{"formula": "gaseous 2,4-dimethyl-1,3-pentadiene (Hdmpd)", "case": "C atom (bonded to H and 2 C), isolated molecule", "xc": "HSE06 ΔSCF on r2SCAN+rVV10 geometries", "binding energy E_b of the carbon 1s level with respect to the vacuum level on a scale anchored to one measured peak [eV]": 289.83, "C 1s BE shift from C with 4 bonded H neighbors in CH4 vapor [eV]": -1.01}